Simulation summary

Within r²SCAN, CaAgCoAs2 (I-4m2) is found to have an electronic density of states near the Fermi level (within about 0.4 eV) of 0.458 states/eV per atom and a largest local magnetic moment (spin contribution) of 1.729 μ_B.